1. InGaNAs in P3m1, (11-20) surface, 3.7 Å film: PBEsol surface formation energy 0.50 J m-2
2. GaAlS3(010) surface in Cc, 9.6 Å film: PBEsol surface formation energy 0.50 J m-2
3. BiSbTeSe2, two-dimensional structure: WC (remark: doubtful) electron affinity 4.86 eV
4. LiSi2N3 in Cmc21, Sb_Si defect, 1 in 12: PBE total magnetic moment per cell 0.999 μB, highest spin magnetic moment among all atomic sites 0.240 μB